{"compound": "α-GeSe", "space_group": "Pnma", "system": "I on Se's site", "method": "r²SCAN+rVV10", "closest iodine–germanium distance, charge state +1 [Å]": 2.81, "Δr(I) from the lattice site, q = +1 [Å]": 0.07}